{"formula": "scandium digermanide", "sg": "Cmcm", "case": "(001) facet, 7.6 Å film", "xc": "PBEsol", "surface energy [J/m²]": 1.3}
{"formula": "Co₃NiCu₃", "sg": "I4mm", "case": "(100) facet, 6.2 Å film", "xc": "PET-OMat-S (machine-learned potential)", "surface energy [J/m²]": 2.1}
{"formula": "Pt₃Al₂", "sg": "P6₃/mmc", "case": "(0001) facet, 13.0 Å film", "xc": "r²SCAN", "surface energy [J/m²]": 1.2}
{"formula": "Pb3CdSnTe5", "sg": "Cm", "case": "(010) surface, 4.5 Å film", "xc": "HSE06", "surface energy [J/m²]": 0.1}
{"formula": "Ba2PtPdGa6", "sg": "R-3m", "case": "(11-20) surface, 9.8 Å film", "xc": "MACE-MPA-0 (machine-learned potential)", "remark": "doubtful: the cell's symmetry or starting geometry may have kept it from a lower structure", "surface energy [J/m²]": 0.6}
{"formula": "V2Se3", "sg": "P-1", "case": "(100) surface, 12.3 Å film", "xc": "PET-OMat-S (machine-learned potential)", "remark": "not the ground state", "surface energy [J/m²]": 0.7}
{"formula": "Ru₅Pt₄", "sg": "I4/mmm", "case": "(110) facet, 11.5 Å film", "xc": "LDA", "remark": "doubtful: it includes the strain energy of another functional's geometry", "surface energy [J/m²]": 2.7}
{"formula": "WSb₂S", "sg": "C2/m", "case": "(110) facet, 12.5 Å film", "xc": "r²SCAN", "surface energy [J/m²]": 0.9}
{"formula": "ordered In₀.₅Al₀.₅P₀.₅Sb₀.₅", "sg": "R3m", "case": "(112̄0) facet, 6.3 Å film", "xc": "HSE06", "remark": "doubtful: it includes the strain energy of another functional's geometry", "surface energy [J/m²]": 0.4}
{"formula": "Ti₄Ru₅Ge", "sg": "P4/mmm", "case": "(101) facet, 11.9 Å film", "xc": "PBEsol", "surface energy [J/m²]": 3.0}
{"formula": "Sr₅Si₄", "sg": "C2/m", "case": "(010) facet, 9.6 Å film", "xc": "MACE-MPA-0 (machine-learned potential)", "surface energy [J/m²]": 0.7}
{"formula": "TiTaWAl", "sg": "F4̄3m", "case": "(110) facet, 6.7 Å film", "xc": "HSE06", "remark": "doubtful: it includes the strain energy of another functional's geometry", "surface energy [J/m²]": 2.5}
{"formula": "La₃AuZn₂", "sg": "P4/mmm", "case": "(110) facet, 10.5 Å film", "xc": "LDA", "remark": "doubtful: it includes the strain energy of another functional's geometry", "surface energy [J/m²]": 1.0}
{"formula": "BaIrCu", "sg": "C2/m", "case": "(100) facet, 21.2 Å film", "xc": "PBEsol", "surface energy [J/m²]": 0.6}
{"formula": "SnGe3Se3Te", "sg": "Cm", "case": "(010) surface, 6.1 Å film", "xc": "PBEsol", "surface energy [J/m²]": 0.4}
{"formula": "MnAuZn2", "sg": "I-4m2", "case": "(100) surface, 4.0 Å film", "xc": "r²SCAN", "surface energy [J/m²]": 1.2}